We ran rev-vdW-DF2//r2SCAN+rVV10 on initially unpassivated, dimerized germanium (100) in the buckled p(2×2) structure, after taking up 1.6 HF per nm² by adsorption (1.28 nm^2 surface supercell) (remark: r2SCAN+rVV10 missed its lab check on level shifts) and found that its vacuum level offset between the modified and unmodified surfaces (modified minus unmodified), referenced to the bulk-like region of the slab is 0.58 eV.
When HfO2 (amorphous, initially bare) after HCl adsorption to a surface coverage of 5.0 per square nanometer (1.20 nm^2 surface supercell) is calculated with HSE06//r2SCAN+rVV10 (remark: a rebuilt layer, which a real surface needn't reach; one patch of a glass that a learned potential made), the vacuum level offset between the modified and unmodified surfaces (modified minus unmodified), referenced to the bulk-like region of the slab is 0.31 eV.
We ran rev-vdW-DF2//r2SCAN+rVV10 on initially unpassivated, dimerized diamond (100) in the symmetric (2×1) structure, after adsorbing 19.8 fluorine atoms per nm² (1.01 nm^2 surface supercell) (remark: a rebuilt layer, which a real surface needn't reach; r2SCAN+rVV10 missed its lab check on level shifts; r2SCAN+rVV10's magnetism here may be an artefact; this coverage is unstable against its neighbours, or a lower structure was missed) and found that its vacuum level offset between the modified and unmodified surfaces (modified minus unmodified), referenced to the bulk-like region of the slab is 1.35 eV.
When Si0.5Ge0.5(100)-(2×1), with one H on each dimer atom, after adsorbing 19.6 O per nm² (1.23 nm² cell) is calculated with r2SCAN+rVV10 (remark: a rebuilt layer, which a real surface needn't reach; one random arrangement of the alloy; this method missed its lab check on level shifts), the vacuum level offset between the modified and unmodified surfaces (modified minus unmodified), referenced to the bulk-like region of the slab is 0.30 eV.
We ran HSE06//r2SCAN+rVV10 on hydroxylated α-Al2O3(0001) with 15.3 × 10¹⁴ bridging OH cm⁻², after replacing 15.3 × 10¹⁴ OH cm⁻² by Cl (1.37 nm^2 surface supercell) (remark: a rebuilt layer, which a real surface needn't reach) and found that its vacuum level offset between the modified and unmodified surfaces (modified minus unmodified), referenced to the bulk-like region of the slab is 2.61 eV.
We ran HSE06//r2SCAN+rVV10 on a rearranged form of amorphous Si3N4 with F and NH, after replacing 5.2 N per nm² by 3 F each (1.16 nm² cell) (remark: a rebuilt layer, which a real surface needn't reach; one patch of a glass that a learned potential made) and found that its vacuum level offset between the modified and unmodified surfaces (modified minus unmodified), referenced to the bulk-like region of the slab is 1.39 eV.
When (010)-oriented β-Ga2O3 with a hydroxylated surface (5.8 bridging and 5.8 terminal OH per nm²), treated with HF to an adsorbed density of 4.4 nm⁻² (1.37 nm^2 surface supercell) is calculated with HSE06//r2SCAN+rVV10, the vacuum level offset between the modified and unmodified surfaces (modified minus unmodified), referenced to the bulk-like region of the slab is 0.12 eV.
When initially bare wurtzite ZnO(10-10), after replacing 0.7 O per nm² by 2 Cl each (1.34 nm² cell) is calculated with r2SCAN+rVV10, the vacuum level offset between the modified and unmodified surfaces (modified minus unmodified), referenced to the bulk-like region of the slab is 0.30 eV.
When initially bare rutile SnO2(110), after replacing 2.3 O per nm² by 2 Cl each (1.29 nm² cell) is calculated with RPBE//r2SCAN+rVV10 (remark: sensitive to the slab's thickness), the vacuum level offset between the modified and unmodified surfaces (modified minus unmodified), referenced to the bulk-like region of the slab is 0.44 eV.
We ran r2SCAN+rVV10 on GaN(0001), with OH on three in four of the top Ga atoms and H2O on the rest, after replacing 2.9 OH per nm² by F (1.05 nm² cell) (remark: the polar slab has an unscreened field; the starting surface has a lower form) and found that its vacuum level offset between the modified and unmodified surfaces (modified minus unmodified), referenced to the bulk-like region of the slab is 0.43 eV.
When initially bare bixbyite In2O3(111), after replacing 5.1 O per nm² by 2 Cl each (1.78 nm² cell) is calculated with RPBE//r2SCAN+rVV10 (remark: a rebuilt layer, which a real surface needn't reach), the vacuum level offset between the modified and unmodified surfaces (modified minus unmodified), referenced to the bulk-like region of the slab is 1.72 eV.
When the otherwise clean, siloxane-terminated (0001) surface of α-quartz SiO2 at an adsorbed HCl coverage of 1.4 nm⁻² (1.44 nm^2 surface supercell) is calculated with rev-vdW-DF2//r2SCAN+rVV10 (remark: a rebuilt layer, which a real surface needn't reach), the vacuum level offset between the modified and unmodified surfaces (modified minus unmodified), referenced to the bulk-like region of the slab is -0.23 eV.